Computed values

MoS3 (molybdenum trisulphide) (Imma, orthorhombic), -1% (001) biaxial strain by CHGNet 0.3.0 (machine-learned potential) -> elastic strain energy 1.361 meV/atom, mean biaxial stress (tension positive) -1.098 GPa
TaCrC (P3m1), +1.5% biaxial strain in the (11-20) plane, other dimensions held by PBEsol (remark: without LO-TO splitting) -> highest Γ-point phonon frequency 673 cm-1
Au5In (P-62m) by PET-MAD-S 1.6 (machine-learned potential) -> single-crystal elastic constant C44 19.64 GPa, Voigt-Reuss-Hill Poisson ratio ν_VRH 0.417, aggregate compressional wave velocity VP 2.836 km s⁻¹, transverse acoustic velocity vT in polycrystalline form 1.071 km s⁻¹, θD from the mean sound velocity 137.1 K
In2GaN3 (P3m1, trigonal) by RPA@r2SCAN -> formation energy -0.16 eV/atom
ReAlPb (P4/nmm, tetragonal) by PET-OMAD-S (machine-learned potential) -> single-crystal elastic constant C11 120.7 GPa, single-crystal elastic constant C12 124.9 GPa, single-crystal elastic constant C13 52.59 GPa, single-crystal elastic constant C33 77.74 GPa, single-crystal elastic constant C44 12.06 GPa
CaAuH3 (R3m) by PBEsol -> lowest q = 0 optical phonon frequency ν_opt (minus sign if imaginary) -193.8 cm-1
SrS3 (Aea2) by SOGGA -> lowest q = 0 optical phonon frequency ν_opt (minus sign if imaginary) 44.33 cm-1
SrPbCl4 (P4/mmm, tetragonal) by PBEsol (remark: doubtful: two programs disagree under PBEsol) -> Δn (ne − no) -0.035
HfZrBr8 (P2) by LDA -> electron effective mass m* 1.74 mₑ
LaLuTa2O8 (C2, monoclinic) by MACE-MPA-0 (machine-learned potential) -> lowest q = 0 optical phonon frequency ν_opt (minus sign if imaginary) 86.75 cm-1
ScCd3AlO6 (R3m, rhombohedral) by PBEsol -> atomic volume 13.2 Å³/atom
Ti3Pd5 (P4/mmm), +1.5% biaxial strain in the (001) plane by PBEsol+DMFT -> theoretical band gap 0.00 eV
tetragonal rutile stannic oxide, -2% (110) biaxial strain by PBEsol -> lowest q = 0 optical phonon frequency ν_opt (minus sign if imaginary) 63.68 cm-1, orientation-averaged phonon thermal conductivity at 300 K 35.26 W/m-K, κ_lat ⊥ c at 300 K 29.87 W/m-K, κph ∥ c at 300 K 46.05 W/m-K, isotopically pure lattice thermal conductivity κ_pure at 300 K, averaged over x, y and z 37.00 W/m-K [experiment: unstrained SnO2 (P42/mnm): thermal conductivity 30.3 W/(m K) (ceramic, 311 K, 98% SnO2, bulk density 6.62 g/cm3); unstrained SnO2 (rutile, P42/mnm): thermal conductivity 55 W/(m K) (in the basal plane); unstrained SnO2 (tetragonal, P42/mnm): thermal conductivity 51.4 W/(m K) (single crystal, along c, 298 K, laser flash)]
CuGa3P2Se2 (P-4m2) by LDA (remark: without LO-TO splitting) -> highest Γ-point phonon frequency 380 cm-1
Ba2Au2Sn (Immm, orthorhombic), -1.5% (100) biaxial strain by HSE06 -> lowest q = 0 optical phonon frequency ν_opt (minus sign if imaginary) 53.59 cm-1
GaBNAs (Amm2, orthorhombic) by HSE06+D3(BJ) -> theoretical lowest direct bandgap 2.664 eV
AuCuInGaTe2Se2 (P1, triclinic) by PET-OMat-S (machine-learned potential) -> bulk modulus B0 48 GPa
SnGe6Pb (R3m) by GAM -> atomic volume 29.5 Å³/atom
Ag2CdSiSe4 (I-42m, tetragonal), -0.5% uniaxial strain parallel to [001] by B3LYP+SOC -> lowest q = 0 optical phonon frequency ν_opt (minus sign if imaginary) 37.06 cm-1
Tl2ZrCl4I2 (C2/m, monoclinic) by r2SCAN -> atomic volume 33.5 Å³/atom
LiAg3 (Pm-3m) by LDA (remark: doubtful) -> D(E) averaged from about 0.2 eV below to about 0.2 eV above EF 0.338 states/eV per atom, Fermi-surface average of vF 9.364 10⁵ m/s
In2Ga3P3S3 (Pmm2, orthorhombic) by MACE-MPA-0 (machine-learned potential) -> formation energy -0.47 eV/atom
α-quartz SiO2 (P3221), +6.75% shear strain between [1-100] and [0001] by rigid-ion Morse (force field) -> lowest q = 0 optical phonon frequency ν_opt (minus sign if imaginary) 150.7 cm-1
YScAu2O6 (P2/m) by PBEsol -> lowest q = 0 optical phonon frequency ν_opt (minus sign if imaginary) 44.28 cm-1
W6RhNi (Pm-3, cubic) by r2SCAN -> D(E) averaged from about 0.2 eV below to about 0.2 eV above EF 1.084 states/eV per atom
B2SbAs (P-4m2, tetragonal) by PBEsol -> highest Gamma-point phonon wavenumber of the calculated cell 699.4 cm-1, mixing enthalpy with respect to F-43m BAs and F-43m BSb 61.39 meV/atom
CuSnSeS2 (C2/m, monoclinic) by r2SCAN+rVV10 -> ρ 4.696 g/cm³, mean distance to the closest neighbouring atom 2.383 Å, cell length a 12.96 Å, unit-cell edge length b 3.617 Å, lattice constant c 9.853 Å, β (conventional cell) 94.90 degrees
WSi2C3 (P3m1) by PBEsol -> atomic volume 11.1 Å³/atom
MoRu7 (Fmm2, orthorhombic) by optB88-vdW -> D(E) averaged from about 0.2 eV below to about 0.2 eV above EF 0.777 states/eV per atom
MgGeN2 (R3m) by PET-MAD-S 1.6 (machine-learned potential) -> atomic volume 11.9 Å³/atom
Cu2HgIn2Se3S2 (Cm) by PET-OMAD-S (machine-learned potential) -> Voigt–Reuss–Hill shear modulus 19.90 GPa, Hill-averaged Young's modulus 53.87 GPa, highest Gamma-point phonon wavenumber of the calculated cell 309.7 cm-1, mixing enthalpy with respect to Cm Cu2HgIn2S5 and Cm Cu2HgIn2Se5 -0.666 meV/atom, Voigt-Reuss-Hill Poisson ratio ν_VRH 0.354, aggregate compressional wave velocity VP 3.804 km s⁻¹
NaCl-type magnesium selenide, +1.5% (110) biaxial strain by PET-OMAD-S+D3(BJ) (machine-learned potential) -> atomic volume 19.8 Å³/atom